First-principles data

With r2SCAN meta-GGA, we obtain for an O atom (bonded to 1 In and 2 Ga; 3.79 Å from the defect) at interstitial H (charge +1; as a hydroxyl; nearest metals Zn at 2.2 Å, Ga at 2.4 Å, Zn at 2.6 Å, Zn at 2.7 Å and In at 2.7 Å) in a-InGaZnO4 model prepared by cooling at 270 K/ps (remark: such values missed their lab check; a learned potential made the glass) an oxygen-17 quadrupolar coupling C_Q of 3.97 MHz and a quadrupolar asymmetry parameter ηQ of 0.72.